According to DFT (PBEsol), GaZnF5 [#71] (uniaxial strain ε = -1.5% along [100]) has a mean electron effective mass of 0.42 electron masses.